DFT results

Within HSE, a Ge atom occupying an Al lattice site in Sr₃Pt₄Al₄ [I4̄2m, #121] (substitution level 1/12) is found to have a density of states N(E) averaged over approximately E_F ± 0.4 eV of 0.329 states/eV per atom.
Within GGA-PBEsol, neutral interstitial Cu in Ba₂Sr₂Cu [P4/mmm, #123] (cell size N_atoms = 30) is found to have a density of states N(E) averaged over approximately E_F ± 0.4 eV of 1.061 states/eV per atom.
A neutral Rh antisite on the Pd site (next to 6 Pd and 6 Rh) in Rh₂Pd₇ [P3̄1m, #162] (cell size N_atoms = 27) was studied in OFR2, where its density of states N(E) averaged over approximately E_F ± 0.4 eV equals 1.741 states/eV per atom.
Nb₆WZn [I4/mmm, #139] was studied in rev-vdW-DF2, where its density of states N(E) averaged over approximately E_F ± 0.4 eV equals 1.001 states/eV per atom.